Relaxed structures from a DFT study of S on O's site near the interface of amorphous HfO2 on monolayer WS2

They can include metastable forms and reference structures, such as a clean host or a free molecule. Learned potentials proposed many of the starting structures, and made any amorphous part.

A periodic cell (H16Hf92O191S65W32, charge +1, net moment 1 μB), relaxed in HSE06+D3(BJ):
396
Lattice="12.6809 10.9819 0 -12.6808 10.9819 0 0 0 19.6542" pbc="T T T"
S -0.324 4.136 1.432
S -1.92 6.889 1.442
S 1.278 6.903 1.45
S 7.561 12.375 1.446
S 10.76 12.369 1.433
S -0.32 20.585 1.431
S 1.266 1.367 1.45
S -3.501 4.126 1.461
S 2.857 4.136 1.479
S -5.095 6.88 1.476
S 4.415 6.897 1.501
S 7.588 6.867 1.48
S -9.822 9.617 1.472
S -6.67 9.62 1.506
S 2.851 9.648 1.488
S 5.996 9.627 1.5
S 9.171 9.615 1.466
S -3.499 9.655 1.511
S -0.315 9.651 1.47
S -8.245 12.363 1.471
S -5.076 12.37 1.492
S -1.902 12.38 1.534
S 1.254 12.374 1.513
S 4.402 12.378 1.496
S -6.665 15.106 1.486
S -3.483 15.095 1.511
S -0.323 15.099 1.513
S 2.827 15.107 1.524
S 5.989 15.116 1.482
S -1.912 17.828 1.47
S 1.261 17.843 1.487
S 4.407 17.863 1.515
W -0.357 0.451 2.976
W -1.913 3.208 2.996
W 1.255 3.216 2.981
W -6.67 5.961 3.037
W -3.497 5.96 3.005
W -0.315 5.986 2.976
W 2.835 5.972 3.027
W 6.004 5.961 3.035
W -5.09 8.699 3.037
W -1.895 8.706 3.008
W 1.263 8.714 3.02
W 4.421 8.717 3.049
W 7.582 8.701 3.024
W -9.826 11.446 3.02
W -6.667 11.452 3.039
W 6 11.458 3.032
W 9.161 11.456 2.973
W -8.249 14.185 3.031
W -5.087 14.198 3.044
W 7.59 14.2 3.006
W -3.507 16.942 3.033
W -0.326 16.942 3.042
W -1.905 19.677 2.99
W 1.259 19.688 3.012
W -8.256 8.709 3.051
W -0.319 11.447 3.063
W -3.504 11.465 3.061
W 2.836 11.461 3.062
W -1.905 14.207 3.082
W 1.254 14.194 3.08
W 4.425 14.199 3.055
W 2.838 16.942 3.06
S 1.212 1.354 4.503
S -0.327 4.176 4.506
S -1.906 6.87 4.541
S 9.187 9.62 4.524
S 10.723 12.336 4.509
S -0.335 20.596 4.534
S -3.491 4.125 4.554
S 2.838 4.129 4.563
S -5.071 6.866 4.577
S 1.25 6.882 4.564
S 4.421 6.878 4.588
S 7.589 6.883 4.58
S -9.851 9.623 4.582
S -6.664 9.621 4.602
S -3.488 9.592 4.556
S -0.317 9.593 4.571
S 2.834 9.619 4.599
S 6.016 9.628 4.594
S -8.249 12.357 4.579
S -5.099 12.373 4.604
S -1.918 12.358 4.624
S 1.251 12.356 4.619
S 4.433 12.369 4.606
S 7.6 12.371 4.557
S -6.676 15.117 4.585
S -3.513 15.127 4.606
S -0.322 15.138 4.622
S 2.854 15.116 4.621
S 6.029 15.114 4.583
S -1.927 17.87 4.563
S 1.256 17.875 4.591
S 4.435 17.858 4.601
O -0.866 2.587 6.641
Hf 1.043 2.895 6.745
H -3.621 10.1 6.697
H 9.216 10.256 6.675
O -9.965 12.911 6.913
H -1.38 18.392 6.938
H -1.403 7.181 7.115
O 2.472 12.905 7.242
H -3.618 14.356 7.165
H -3.543 3.42 7.257
O -0.711 10.539 7.338
O 11.96 10.767 7.278
O -0.512 18.507 7.333
H 6.317 5.469 7.44
O -3.474 10.764 7.374
O 9.261 10.884 7.402
O -0.573 13.519 7.373
O -0.524 7.282 7.487
H 6.314 16.396 7.488
O 1.58 4.6 7.557
O -5.964 6.289 7.603
O 6.767 6.319 7.56
O 3.616 6.484 7.631
Hf -1.84 12.082 7.578
O 1.634 15.754 7.642
Hf 10.789 12.263 7.697
O 3.6 17.697 7.706
O -7.269 14.867 7.802
O 5.304 14.882 7.841
O 4.31 9.697 7.871
O -8.378 9.915 7.879
O -3.71 13.797 7.949
O 1.916 9.62 8.007
O -10.777 9.97 8.042
O 9.039 13.809 8.014
O -7.413 12.117 8.247
Hf 3.645 4.593 8.321
Hf 3.048 11.375 8.326
O 5.136 12.035 8.286
Hf 3.606 15.795 8.343
Hf -9.43 11.694 8.371
Hf 1.106 13.823 8.369
O -1.634 16.019 8.35
Hf -0.027 20.298 8.368
O -1.573 4.783 8.506
O -5.081 8.961 8.502
O 7.567 9.006 8.509
Hf -0.003 9.112 8.472
Hf 0.135 16.826 8.598
Hf 0.163 5.624 8.726
Hf 3.298 8.073 8.69
Hf -9.461 8.349 8.651
Hf -5.972 13.612 8.678
Hf 6.519 13.556 8.716
Hf -6.656 10.21 8.854
Hf 5.963 10.201 8.876
S 0.538 1.968 9.095
O 1.337 7.359 9.137
O 1.267 18.617 9.067
Hf -5.452 7.037 9.301
Hf 7.215 7.059 9.281
O -5.146 11.631 9.276
O 7.481 11.669 9.281
O 1.084 12.074 9.34
O -1.968 8.79 9.441
Hf -3.546 10.036 9.432
O -3.549 17.427 9.446
O -1.961 19.846 9.389
O -3.548 6.373 9.456
Hf 9.103 10.079 9.45
O -2.174 11.663 9.474
O 3.25 3.055 9.621
O 5.288 7.983 9.614
O -7.364 8.137 9.578
O 10.448 11.702 9.574
O 2.972 14.234 9.595
O 7.462 15.348 9.624
O -5.154 15.388 9.586
Hf -3.027 15.404 9.617
Hf -3.091 4.354 9.746
O 0.563 15.262 9.894
O 3.619 5.54 10.136
O 0.83 4.206 10.198
O 3.715 16.547 10.238
O 3.179 11.069 10.332
O -9.678 11.279 10.347
O 0.387 20.841 10.302
O 0.496 9.599 10.395
O -0.509 6.475 10.493
O -6.671 13.534 10.521
O -0.425 17.574 10.491
O 5.92 13.504 10.58
O -1.559 14.181 10.611
O -9.628 8.382 10.75
O -1.562 3.222 10.774
O 3.082 8.192 10.846
O 5.812 10.517 10.814
O -6.98 10.652 10.751
O -4.232 8.516 10.879
O 8.484 8.546 10.869
Hf -2.442 18.343 10.943
Hf -2.462 7.333 10.984
O -4.106 13.603 11.028
O -6.209 6.234 11.113
O 6.54 6.214 11.105
O 8.553 13.641 11.085
Hf 1.189 11.44 11.223
Hf 0.84 19.074 11.191
Hf -8.067 7.037 11.295
Hf 0.933 7.817 11.252
O -3.787 10.905 11.337
Hf -11.571 11.545 11.27
Hf -2.347 12.547 11.337
Hf 2.783 3.964 11.361
Hf 4.624 6.817 11.395
O 8.847 10.926 11.371
Hf -5.549 12.056 11.429
Hf 10.288 12.555 11.429
O -2.385 16.344 11.378
O -2.455 5.353 11.49
Hf 7.073 12.026 11.484
Hf 2.991 14.936 11.502
Hf 6.836 15.134 11.618
Hf -5.838 15.151 11.571
Hf -0.45 15.666 11.659
Hf -0.515 4.706 11.816
Hf -8.684 10.243 11.841
Hf 4.052 10.104 11.873
O 1.487 5.572 12.03
O 1.548 16.309 12.017
O 1.837 13.238 12.122
O -1.037 19.31 12.142
O 1.757 2.287 12.158
O 4.861 4.413 12.226
O -1.03 8.207 12.163
O -0.618 11.724 12.217
O -0.657 0.76 12.298
O 4.911 15.195 12.354
O 5.258 8.526 12.493
O -7.501 8.662 12.499
O -10.701 10.233 12.473
O 2.117 10.231 12.549
Hf -4.398 9.307 12.79
Hf 8.283 9.291 12.793
O -3.403 7.41 13.042
O 4.6 11.552 13.048
O -5.842 13.423 13.041
O -4.477 15.654 13.046
O -3.378 18.375 13.002
O 1.527 18.853 13.017
O -4.506 4.68 13.098
O 1.508 7.898 13.125
O -8.212 11.607 13.091
O 6.871 13.399 13.093
O 3.785 17.543 13.134
O -5.581 10.87 13.156
O 7.154 10.859 13.235
O 3.769 6.559 13.281
O -2.862 12.67 13.309
O 9.8 12.666 13.397
O -0.356 14.548 13.379
O -0.372 3.57 13.479
O 2.762 4.04 13.645
O -2.709 9.833 13.553
O 9.964 9.821 13.576
O -0.483 17.131 13.631
O -0.502 6.125 13.721
O 2.829 14.982 13.731
Hf 1.824 17.045 13.988
Hf 1.795 6.082 14.068
Hf -1.617 7.956 14.093
Hf -1.616 18.917 14.087
Hf 1.341 2.6 14.213
O -6.646 5.978 14.239
O 6.036 5.975 14.23
Hf 11.183 11.327 14.221
Hf -1.477 11.354 14.162
Hf 1.354 13.57 14.159
Hf -7.648 7.769 14.337
Hf -4.13 13.999 14.29
Hf 4.615 4.516 14.424
Hf -4.613 6.302 14.448
Hf 5.082 7.793 14.38
O -5.492 8.334 14.407
O 7.228 8.314 14.43
Hf 1.624 9.456 14.446
Hf -6.795 11.895 14.436
Hf 8.538 14.005 14.354
Hf -4.605 17.261 14.411
Hf 1.608 20.415 14.409
Hf 5.906 11.857 14.483
Hf 4.674 15.447 14.495
O -0.415 9.601 14.564
O -0.421 20.552 14.597
O -10.972 11.508 14.698
O 1.729 11.524 14.716
O -9.121 9.108 14.851
O 3.575 9.084 14.896
O -7.891 13.521 15.118
O -2.665 17.154 15.141
O -2.663 6.196 15.195
O 4.809 13.474 15.182
Hf -1.09 15.76 15.156
Hf -1.112 4.781 15.281
O 0.963 15.546 15.323
O -0.224 1.74 15.419
O 0.951 4.548 15.389
O -0.219 12.751 15.367
O 1.387 18.511 15.373
O -2.49 3.275 15.539
O 1.342 7.534 15.451
O -5.153 12.768 15.528
O -2.478 14.26 15.454
O -4.844 15.51 15.52
O 3.459 16.817 15.484
O -4.854 4.553 15.567
O 3.397 5.749 15.555
O 7.528 12.773 15.592
O -6.964 10.322 15.663
O 5.734 10.261 15.687
O -2.477 11.533 15.831
O -2.689 8.717 15.912
O 9.952 8.705 15.919
O 10.191 11.512 15.888
O 2.283 2.584 16.144
O 2.281 13.574 16.14
O -7.439 7.826 16.368
O 5.268 7.789 16.416
O -0.68 17.548 16.381
O -0.676 6.49 16.55
O 7.874 6.921 16.496
O -4.828 6.97 16.518
Hf -5.618 8.925 16.589
Hf 7.103 8.889 16.635
O -7.374 15.485 16.623
O 5.3 15.497 16.637
O -11.031 9.659 16.661
O 1.668 9.674 16.701
Hf -11.383 11.69 16.755
Hf 1.305 11.711 16.756
Hf -8.784 9.508 16.86
Hf 3.912 9.494 16.899
Hf -1.443 13.084 17.046
Hf -1.438 2.068 17.109
Hf 4.247 13.438 17.139
Hf -8.418 13.45 17.094
Hf -2.492 18.073 17.124
O -0.825 4.047 17.242
Hf -2.482 7.136 17.166
O -4.582 10.52 17.176
O 8.09 10.521 17.229
O -0.839 15.083 17.15
Hf 0.835 18.702 17.246
Hf 0.856 7.713 17.324
O -9.325 11.509 17.311
O 3.36 11.515 17.34
Hf 1.238 14.972 17.298
Hf -5.465 16.044 17.337
Hf 1.255 3.971 17.351
Hf -5.47 5.092 17.376
Hf -2.394 10.198 17.378
Hf 10.266 10.162 17.407
O -0.593 11.129 17.438
Hf 3.826 5.962 17.495
O 12.079 11.091 17.482
Hf -4.917 12.536 17.496
Hf 3.808 16.973 17.46
Hf 7.757 12.544 17.559
O 3.083 7.897 17.849
O 3.072 18.895 17.821
O 1.666 5.899 17.931
O -6.86 12.545 17.916
O 1.635 16.909 17.857
O -1.028 8.478 17.975
O 5.811 12.547 17.965
O 0.555 13.217 18.032
O -1.062 19.404 17.973
O 0.592 2.189 18.063
O 3.283 3.97 18.09
O -7.029 9.479 18.145
O -4.84 14.41 18.148
O 3.256 14.991 18.068
O 5.669 9.458 18.175
O -2.924 12.266 18.201
O 7.812 14.432 18.186
O -3.503 5.669 18.256
O -3.651 8.54 18.31
O 8.966 8.481 18.273
O 9.746 12.262 18.251
O -3.496 16.629 18.253
O -7.014 6.121 18.538
H 5.853 10.342 18.517
H -6.854 10.369 18.48
H -3.127 4.878 18.648
O 5.7 6.065 18.556
H -3.131 15.832 18.645
H -6.855 6.929 19.03
H 5.872 6.857 19.069
H 8.84 8.319 19.208
H -3.75 8.422 19.254

A periodic cell (H16Hf92O191S65W32), relaxed in HSE06+D3(BJ):
396
Lattice="12.6809 10.9819 0 -12.6808 10.9819 0 0 0 19.6542" pbc="T T T"
S 1.395 1.398 1.498
S -3.366 4.129 1.506
S -0.19 4.135 1.493
S 2.974 4.145 1.529
S -4.972 6.888 1.501
S -1.784 6.88 1.473
S 1.401 6.892 1.495
S 4.543 6.91 1.542
S 7.714 6.89 1.503
S -9.69 9.644 1.504
S -6.547 9.643 1.532
S 6.132 9.649 1.537
S -3.37 9.656 1.512
S -0.18 9.65 1.481
S 2.986 9.654 1.517
S 9.312 9.652 1.508
S -8.131 12.387 1.517
S -4.968 12.384 1.504
S -1.775 12.39 1.527
S 1.393 12.384 1.528
S 4.543 12.389 1.536
S 7.706 12.384 1.504
S 10.901 12.386 1.507
S -6.549 15.129 1.514
S -3.36 15.115 1.515
S -0.185 15.114 1.52
S 6.124 15.124 1.524
S -1.778 17.853 1.485
S 1.398 17.859 1.508
S -0.179 20.617 1.465
S 2.969 15.121 1.554
S 4.537 17.885 1.552
W -0.194 0.471 3.037
W -3.375 5.973 3.034
W -0.193 5.976 3.03
W -1.765 8.714 3.019
W 1.392 8.72 3.043
W 9.303 11.475 3.046
W -3.374 16.959 3.044
W -1.763 19.696 3.017
W 1.395 19.7 3.034
W -1.776 3.233 3.059
W 1.384 3.225 3.062
W -6.542 5.977 3.072
W 2.968 5.977 3.072
W 6.138 5.979 3.066
W -8.125 8.731 3.083
W -4.962 8.716 3.054
W 4.554 8.73 3.086
W 7.721 8.718 3.056
W -9.715 11.469 3.064
W -6.546 11.471 3.07
W -3.38 11.476 3.055
W -0.195 11.457 3.066
W 2.965 11.47 3.088
W 6.135 11.473 3.08
W -8.125 14.212 3.073
W -4.96 14.215 3.054
W -1.778 14.22 3.076
W 1.384 14.206 3.096
W 4.556 14.212 3.094
W 7.722 14.213 3.054
W -0.193 16.955 3.054
W 2.968 16.957 3.09
S 1.363 1.384 4.595
S 2.971 4.144 4.622
S -3.366 4.152 4.601
S -0.197 4.167 4.594
S -4.943 6.891 4.604
S -1.789 6.886 4.564
S 1.378 6.893 4.602
S 4.557 6.89 4.626
S 7.731 6.894 4.606
S -9.725 9.638 4.614
S -6.529 9.639 4.628
S -3.353 9.612 4.56
S -0.191 9.61 4.581
S 2.957 9.628 4.625
S 6.152 9.637 4.632
S 9.331 9.618 4.562
S -8.133 12.382 4.623
S -4.962 12.391 4.612
S -1.802 12.374 4.611
S 1.365 12.365 4.63
S 4.554 12.38 4.643
S 7.729 12.39 4.613
S 10.89 12.366 4.592
S -6.535 15.132 4.614
S -3.377 15.139 4.61
S -0.201 15.145 4.626
S 2.975 15.131 4.649
S 6.155 15.133 4.623
S -1.791 17.879 4.579
S 1.38 17.886 4.614
S 4.563 17.878 4.632
S -0.183 20.597 4.561
H -3.614 10.077 6.694
H 9.142 10.271 6.663
H -1.428 7.487 6.922
H -1.383 18.512 6.974
O -0.582 2.615 7.072
O 11.814 10.394 7.139
H -3.7 14.386 7.146
H -3.798 3.438 7.161
O -0.841 10.672 7.245
O -10.197 12.953 7.208
O 2.468 13.073 7.245
O -0.569 7.562 7.344
O -0.663 13.551 7.348
O -3.57 10.763 7.364
O 9.201 10.921 7.369
H 6.267 16.44 7.425
O -0.538 18.512 7.428
H -6.365 16.43 7.479
O 1.605 4.878 7.559
O -5.961 6.304 7.558
O 6.709 6.324 7.599
Hf 10.981 12.058 7.601
Hf -2.012 12.186 7.556
O 1.554 15.753 7.633
O 3.623 17.58 7.626
O 3.64 6.67 7.69
O 4.276 9.851 7.836
O -7.374 14.872 7.829
O 5.313 14.893 7.808
O -8.368 9.752 7.853
O -3.773 13.781 7.897
O -10.743 9.712 7.995
O 1.877 9.834 7.962
O 8.774 13.946 7.994
Hf 1.051 3.003 8.111
Hf 3.614 4.788 8.323
O -1.705 5.021 8.328
Hf -9.556 11.458 8.313
Hf 3.078 11.56 8.343
O -7.526 12.046 8.253
O 5.146 12.125 8.28
Hf 0.996 13.855 8.346
Hf 3.565 15.701 8.283
Hf -0.056 9.329 8.397
O -1.706 15.962 8.351
O -5.117 8.935 8.524
O 7.532 9.043 8.465
Hf 0.015 20.264 8.524
Hf 0.054 5.876 8.572
Hf 3.214 8.29 8.64
Hf 0.06 16.807 8.571
Hf -9.418 8.165 8.681
Hf -6.106 13.568 8.675
Hf 6.58 13.63 8.69
Hf -6.684 10.179 8.834
Hf 5.944 10.267 8.867
O 1.25 7.575 9.058
O 1.295 18.457 9.109
S 0.395 0.948 9.197
Hf -5.505 6.983 9.304
Hf 7.188 7.129 9.282
O -5.2 11.65 9.259
O 7.448 11.688 9.281
O 1.039 12.125 9.313
O -3.574 6.447 9.443
O -1.98 8.842 9.425
Hf -3.588 10.034 9.428
Hf 9.066 10.111 9.405
O -3.611 17.412 9.45
O 2.872 3.222 9.542
O -2.24 11.7 9.452
O 10.304 11.763 9.463
O -1.996 19.878 9.481
Hf -3.112 4.417 9.594
O -7.399 8.034 9.611
O 5.277 8.133 9.591
O 2.956 14.195 9.609
O -5.21 15.317 9.58
Hf -3.101 15.393 9.628
O 7.418 15.48 9.644
O 0.494 4.269 9.792
O 0.563 15.236 9.932
O 3.725 5.501 10.216
O 3.668 16.557 10.166
O -9.643 11.188 10.332
O 3.145 11.171 10.344
O 0.405 9.755 10.355
O -0.549 17.505 10.439
O -0.481 6.556 10.47
O -6.759 13.502 10.534
O 0.514 20.558 10.536
O -1.625 3.206 10.598
O 5.933 13.562 10.559
O -1.608 14.173 10.602
O -6.919 10.553 10.75
O 3.031 8.291 10.75
O 5.756 10.593 10.809
O 3.061 19.245 10.821
O -4.227 8.534 10.89
O 8.39 8.543 10.852
Hf -2.476 7.345 10.968
O 8.517 13.647 11.045
Hf -2.503 18.352 10.953
O 6.46 6.21 11.067
O -4.158 13.605 11.064
O -6.189 6.257 11.188
Hf 0.846 8.002 11.179
Hf 1.156 11.53 11.205
Hf 4.598 6.995 11.293
O -3.823 10.919 11.331
O 8.829 10.929 11.346
Hf -2.402 12.538 11.345
Hf 10.27 12.566 11.349
Hf 0.901 18.765 11.25
O -2.428 5.351 11.389
Hf -11.54 11.4 11.442
Hf -5.606 12.032 11.447
O -2.459 16.324 11.398
Hf 4.6 17.913 11.38
Hf 2.954 3.932 11.47
Hf 7.072 12.074 11.454
Hf 2.892 15.007 11.455
Hf -0.495 4.654 11.599
Hf -5.853 15.125 11.574
Hf 6.815 15.168 11.612
Hf -0.532 15.646 11.646
Hf -8.636 10.175 11.827
Hf 4.021 10.201 11.886
O 1.513 5.32 11.961
O 1.475 16.488 11.975
O 1.787 2.253 12.143
O -1.052 8.271 12.148
O 1.775 13.305 12.112
O -0.652 11.758 12.218
O -1.065 19.168 12.168
O -0.684 0.739 12.291
O -7.801 15.168 12.32
O 4.834 15.314 12.292
O -7.481 8.608 12.523
O 5.2 8.596 12.506
O 2.037 10.217 12.479
O -10.518 10.217 12.629
Hf -4.404 9.291 12.795
Hf 8.215 9.305 12.771
O -3.399 7.394 13.028
O 1.516 7.856 13.019
O -8.093 11.605 13.004
O -3.45 18.385 13.002
O -4.502 4.69 13.082
O 3.752 6.521 13.119
O 4.501 11.618 13.086
O -5.829 13.4 13.065
O 6.821 13.436 13.078
O -4.51 15.656 13.056
O 1.49 18.874 13.121
O -5.549 10.859 13.19
O 7.096 10.887 13.205
O 3.747 17.552 13.245
O -2.871 12.678 13.327
O 9.764 12.677 13.332
O -0.387 3.582 13.366
O -0.379 14.584 13.383
O -2.717 9.83 13.549
O 9.912 9.821 13.547
O 2.781 4 13.709
O -0.483 6.152 13.667
O 2.743 15.043 13.686
O -0.493 17.145 13.738
Hf 1.782 6.051 13.974
Hf -1.62 7.935 14.086
Hf 1.752 17.058 14.056
Hf -1.665 18.928 14.075
Hf 1.294 2.603 14.185
O 6.014 5.94 14.202
Hf -1.492 11.343 14.159
Hf 11.118 11.334 14.197
Hf 1.31 13.591 14.163
O -6.678 5.989 14.255
Hf 5 7.718 14.344
Hf -4.148 13.999 14.299
Hf 8.515 14.012 14.322
Hf -4.631 6.295 14.437
Hf -7.642 7.807 14.388
O -5.485 8.322 14.429
O 7.154 8.315 14.408
Hf 1.606 9.435 14.382
Hf -4.642 17.271 14.416
Hf 4.638 4.445 14.457
Hf -6.784 11.862 14.456
Hf 5.874 11.899 14.473
Hf 4.602 15.503 14.48
Hf 1.581 20.407 14.486
O -0.423 9.581 14.56
O -0.465 20.565 14.572
O -11.025 11.511 14.723
O 1.689 11.518 14.668
O 3.564 9.106 14.835
O -9.152 9.073 14.943
O 4.77 13.524 15.148
Hf -1.119 4.782 15.173
O -2.686 6.173 15.161
O -7.911 13.456 15.158
Hf -1.134 15.775 15.233
O -2.692 17.19 15.161
O 0.938 4.548 15.334
O -0.274 1.775 15.384
O 1.375 7.523 15.367
O -0.245 12.748 15.364
O 0.914 15.53 15.366
O -2.51 3.287 15.479
O 3.452 5.841 15.461
O -5.164 12.768 15.549
O -2.504 14.262 15.483
O -4.866 15.517 15.531
O 1.319 18.5 15.464
O -4.882 4.547 15.55
O 7.499 12.787 15.573
O 3.37 16.768 15.554
O -6.976 10.263 15.653
O 5.699 10.329 15.708
O -2.494 11.517 15.83
O -2.721 8.702 15.902
O 9.907 8.733 15.929
O 10.138 11.539 15.868
O 2.242 2.58 16.141
O 2.255 13.574 16.123
O -0.688 6.55 16.409
O -7.447 7.801 16.428
O 5.234 7.81 16.365
O -4.831 6.949 16.517
O 7.829 6.939 16.496
O -0.725 17.481 16.538
Hf -5.621 8.903 16.627
Hf 7.059 8.908 16.598
O 1.653 9.665 16.638
O -7.402 15.476 16.604
O 5.27 15.506 16.635
O -11.07 9.664 16.721
Hf 1.286 11.697 16.718
Hf -11.427 11.704 16.765
Hf -8.81 9.487 16.927
Hf 3.894 9.51 16.851
Hf -1.485 2.105 17.07
Hf -2.494 7.109 17.135
Hf -1.457 13.055 17.059
Hf -8.46 13.422 17.118
Hf 4.224 13.451 17.114
O -0.862 4.097 17.169
Hf 0.838 7.723 17.239
O -4.601 10.518 17.181
O 8.051 10.53 17.222
O -0.861 15.035 17.203
Hf -2.539 18.113 17.152
Hf 1.212 3.982 17.312
O -9.363 11.509 17.343
O 3.337 11.514 17.303
Hf 1.215 14.952 17.33
Hf -5.492 16.049 17.343
Hf 0.796 18.686 17.33
Hf -5.487 5.083 17.366
Hf 3.795 5.981 17.442
Hf -2.415 10.174 17.368
Hf 10.226 10.196 17.411
O -0.607 11.098 17.422
O 12.037 11.125 17.445
Hf -4.932 12.536 17.517
Hf 7.725 12.547 17.541
Hf 3.783 16.95 17.506
O 3.06 7.905 17.801
O 1.632 5.918 17.85
O -6.882 12.531 17.922
O 1.615 16.883 17.922
O 3.043 18.879 17.874
O 0.525 2.225 18.046
O -1.05 8.444 17.953
O 5.783 12.577 17.953
O 0.556 13.172 18.03
O -1.102 19.455 17.981
O 3.242 3.995 18.05
O 3.235 14.961 18.088
O 5.636 9.414 18.164
O -7.041 9.502 18.171
O -2.94 12.249 18.209
O 9.721 12.275 18.235
O -4.875 14.414 18.156
O 7.815 14.431 18.171
O -3.514 5.667 18.258
O -3.684 8.52 18.289
O 8.934 8.512 18.301
O -3.538 16.641 18.251
O 5.651 6.083 18.522
H -6.87 10.399 18.487
H 5.833 10.265 18.568
O 5.659 17.046 18.566
H -3.151 4.881 18.671
H -3.16 15.86 18.661
H 5.806 6.881 19.033
H -6.864 6.809 19.149
H -3.777 8.375 19.231
H 8.798 8.361 19.236
